DFT results

## LuPdGa2 in Cmcm
r²SCAN results
shear modulus: 57 GPa
Young's modulus: 147 GPa

## GaV2O4 in I41/amd
r²SCAN results
shear modulus: 76 GPa
Young's modulus: 203 GPa

## Cu5Cr2O10 in P-1
r2SCAN+U+rVV10 results
shear modulus: 36 GPa
Young's modulus: 93 GPa

## V6OsSi in Pm-3
r²SCAN results
shear modulus: 105 GPa
Young's modulus: 273 GPa

## Mg4CdS5 in I-4m2
r²SCAN results
shear modulus: 20 GPa
Young's modulus: 54 GPa

## Ca3Al2N4 in P212121
r²SCAN results
shear modulus: 76 GPa
Young's modulus: 187 GPa

## CsTlO2 in P63/mmc
r²SCAN results
shear modulus: 22 GPa
Young's modulus: 60 GPa

## ScCrGe2 in Pbam
r²SCAN results
shear modulus: 76 GPa
Young's modulus: 181 GPa